Simulation summary

| Formula | Symmetry | Case | Functional | Remark | Result |
|---|---|---|---|---|---|
| Zr$_3$Fe$_2$Cu | P4/mmm | - | LDA | - | volume 15 Å³ per atom |
| Ta$_3$NiS$_6$ | P6$_3$22 | neutral Ta vacancy ($\mathrm{V_{Ta}}$) (site 1 of 2), 40-atom simulation cell, with respect to the elemental phases | HSE06 | doubtful: it includes the strain energy of another functional's geometry | defect formation energy 4.8 eV |
| Y$_3$NiGa$_3$Si$_2$ | P31m | neutral Y vacancy ($\mathrm{V_{Y}}$), 27 atoms/cell | r2SCAN | - | mean outward shift of the defect site's first shell of neighbours -0.048 Å; largest shift of a host atom 0.078 Å |
| Ni$_8$Si$_7$Ge | R3 | - | OFR2 | doubtful: it includes the strain energy of another functional's geometry | energy of formation -0.3 eV per atom |